{"compound": "amorphous InGaZnO_x (In/Ga/Zn molar ratio 1/2/1)", "system": "O atom (bonded to 2 Ga and 1 Zn; 3.53 Å from the defect) at an O vacancy holding one H (charge -1; as H on metal; the missing O was bonded to 1 In, 1 Ga and 1 Zn; nearest metals Ga at 1.7 Å, In at 2.1 Å, Zn at 2.5 Å, Ga at 2.9 Å and Ga at 3.1 Å)", "method": "LAK on r²SCAN geometries", "remark": "such values missed their lab check; a learned potential made the glass; it may ionize in a larger cell; metals trap two of the electrons, and in HSE06 such forms are almost never as stable as charge +1", "¹⁷O C_Q [MHz]": 4.70}
{"compound": "amorphous In-Ga-Zn oxide (In:Ga:Zn = 4:2:3)", "system": "O atom (bonded to 2 In, 1 Ga and 1 Zn at 1.84 to 2.43 Å), defect-free, quenched sample 6", "method": "r²SCAN with semicore states", "remark": "such values missed their lab check; a learned potential made the glass", "¹⁷O C_Q [MHz]": 3.16}
{"compound": "amorphous InGaZnO4 (cooled at 270 K/ps)", "system": "O atom (bonded to 2 Ga and 1 Zn; 3.89 Å from the defect) at an O vacancy holding two H (charge 0; as two H on metals; the missing O was bonded to 2 In, 1 Ga and 1 Zn; nearest metals Ga at 1.8 Å, In at 2.2 Å, In at 2.3 Å, Zn at 2.3 Å and In at 3.6 Å)", "method": "LAK on r²SCAN geometries", "remark": "such values missed their lab check; a learned potential made the glass", "¹⁷O C_Q [MHz]": 5.27}
{"compound": "amorphous InGaZnO_x (In/Ga/Zn molar ratio 3/1/2)", "system": "O atom (bonded to 3 In; 3.99 Å from the defect) at interstitial H (charge -1; as H on metal; nearest metals In at 1.8 Å, In at 2.0 Å, In at 2.8 Å, In at 3.0 Å and In at 3.4 Å)", "method": "LAK on r²SCAN geometries", "remark": "such values missed their lab check; a learned potential made the glass; usually not the lowest form at this charge; includes a lasting rearrangement of the glass", "¹⁷O C_Q [MHz]": 4.08}
{"compound": "amorphous InGaZnO_x (In/Ga/Zn molar ratio 5/1/3)", "system": "O atom (bonded to 2 In and 2 Zn; 3.98 Å from the defect) at an O vacancy holding one H (charge -1; as H on metal; the missing O was bonded to 2 In, 1 Ga and 1 Zn; nearest metals In at 1.8 Å, In at 1.9 Å, In at 2.7 Å, In at 3.3 Å and Ga at 3.6 Å)", "method": "r2SCAN", "remark": "such values missed their lab check; a learned potential made the glass; it may ionize in a larger cell; metals trap two of the electrons, and in HSE06 such forms are almost never as stable as charge +1", "¹⁷O C_Q [MHz]": -1.91, "η_Q": 0.66}
{"compound": "amorphous In-Ga-Zn oxide (In:Ga:Zn = 2:1:2)", "system": "O atom (neighbours Ga at 1.80 Å (which has 4 O), Zn at 2.04 Å (5 O), In at 2.07 Å (6 O); 2.8 Å from the defect) at interstitial H (charge -1; as H on metal; nearest metals Zn at 1.7 Å, In at 1.8 Å, In at 2.4 Å, In at 3.1 Å and Zn at 3.6 Å)", "method": "LAK on r²SCAN geometries", "remark": "such values missed their lab check; a learned potential made the glass; usually not the lowest form at this charge", "¹⁷O C_Q [MHz]": -3.88, "η_Q": 0.62}
{"compound": "amorphous In-Ga-Zn oxide (In:Ga:Zn = 3:1:1)", "system": "O atom (bonded to 4 In; to 3 In and 1 Ga without the defect; 2.18 Å from the defect) at an O vacancy holding one H (charge -1; as H on metal; the missing O was bonded to 3 In and 1 Ga; nearest metals Ga at 1.4 Å, In at 2.0 Å, In at 2.5 Å, In at 3.6 Å and Ga at 3.9 Å)", "method": "LAK on r²SCAN geometries", "remark": "such values missed their lab check; a learned potential made the glass; metals trap two of the electrons, and in HSE06 such forms are almost never as stable as charge +1", "¹⁷O C_Q [MHz]": 3.36}
{"compound": "a-In-Zn-O (cation ratio In:Zn = 5:1)", "system": "O atom (bonded to 3 In and 1 Zn; 2.81 Å from the defect) (the lower in coupling of 2 such) at an O vacancy holding one H (charge +1; as H on metal; the missing O was bonded to 4 In; nearest metals In at 2.2 Å, In at 2.3 Å, In at 2.5 Å, In at 2.7 Å and Zn at 2.9 Å)", "method": "HSE06 on r²SCAN geometries", "remark": "such values missed their lab check; a learned potential made the glass; the sign means little, as η is near 1", "¹⁷O C_Q [MHz]": 2.53}
{"compound": "amorphous In-Ga-Zn oxide (In:Ga:Zn = 2:3:1)", "system": "O atom (bonded to 2 In and 2 Ga; 2.96 Å from the defect) at an O vacancy holding two H (charge +2; as one H on metal and a hydroxyl; the missing O was bonded to 2 In, 1 Ga and 1 Zn; nearest metals Ga at 1.8 Å, In at 2.2 Å, Zn at 2.5 Å, In at 2.5 Å and In at 3.6 Å)", "method": "r2SCAN", "remark": "such values missed their lab check; a learned potential made the glass", "¹⁷O C_Q [MHz]": 3.97, "η_Q": 0.71}
{"compound": "a-In-Zn-O (cation ratio In:Zn = 1:3)", "system": "O atom (bonded to 4 Zn at 1.87 to 2.40 Å), defect-free quenched configuration #4", "method": "r²SCAN with semicore states", "remark": "such values missed their lab check; a learned potential made the glass; the sign means little, as η is near 1", "¹⁷O C_Q [MHz]": -2.64}
{"compound": "amorphous In-Ga-Zn oxide (In:Ga:Zn = 1:3:6)", "system": "O atom (bonded to 1 In and 3 Zn at 2.01 to 2.33 Å), defect-free, quenched sample 4", "method": "HSE06 on r²SCAN geometries", "remark": "such values missed their lab check; a learned potential made the glass", "¹⁷O C_Q [MHz]": 4.72}
{"compound": "amorphous InGaZnO_x (In/Ga/Zn molar ratio 2/1/1)", "system": "O atom (neighbours Zn at 1.86 Å (which has 4 O), In at 2.09 Å (5 O), In at 2.11 Å (6 O); 3.68 Å from the defect) at interstitial H (charge -1; as H on metal; nearest metals In at 1.8 Å, Ga at 2.4 Å, In at 2.6 Å, In at 3.2 Å and Zn at 3.4 Å)", "method": "LAK on r²SCAN geometries", "remark": "such values missed their lab check; a learned potential made the glass; usually not the lowest form at this charge; includes a lasting rearrangement of the glass", "¹⁷O C_Q [MHz]": 4.45, "η_Q": 0.52}
{"compound": "a-In-Ga-O (cation ratio In:Ga = 3:1)", "system": "O atom (bonded to 4 In at 2.11 to 2.29 Å), defect-free quenched configuration #3", "method": "LAK on r²SCAN geometries", "remark": "such values missed their lab check; a learned potential made the glass; the sign means little, as η is near 1", "¹⁷O C_Q [MHz]": -1.04}
{"compound": "amorphous InGaZnO_x (In/Ga/Zn molar ratio 4/1/1)", "system": "O atom (bonded to 1 In and 2 Zn at 1.92 to 2.04 Å), defect-free quenched configuration #3", "method": "r²SCAN with semicore states", "remark": "such values missed their lab check; a learned potential made the glass; the sign means little, as η is near 1", "¹⁷O C_Q [MHz]": -4.02}
{"compound": "amorphous In-Ga oxide (In:Ga = 1:1)", "system": "O atom (bonded to 3 In; 3.91 Å from the defect) at interstitial H (charge +1; as a hydroxyl; nearest metals Ga at 2.3 Å, Ga at 2.3 Å, Ga at 2.5 Å, Ga at 2.9 Å and In at 3.2 Å)", "method": "HSE06 on r²SCAN geometries", "remark": "such values missed their lab check; a learned potential made the glass", "¹⁷O C_Q [MHz]": 5.57}
{"compound": "a-Ga-Zn-O (cation ratio Ga:Zn = 5:1)", "system": "O atom (bonded to 3 Ga; 2.17 Å from the defect) at an O vacancy holding one H (charge -1; as H on metal; the missing O was bonded to 3 Ga; nearest metals Ga at 1.5 Å, Ga at 1.7 Å, Ga at 2.1 Å, Ga at 3.2 Å and Ga at 3.4 Å)", "method": "r2SCAN", "remark": "such values missed their lab check; a learned potential made the glass; metals trap two of the electrons, and in HSE06 such forms are almost never as stable as charge +1", "¹⁷O C_Q [MHz]": 3.60, "η_Q": 0.66}